Simulation summary

crystal  case  theory  energy of mixing from SnSe and PbSe as such sheets [meV/atom]
Sn3PbSe4  sheet  DFT (PBEsol)  2.280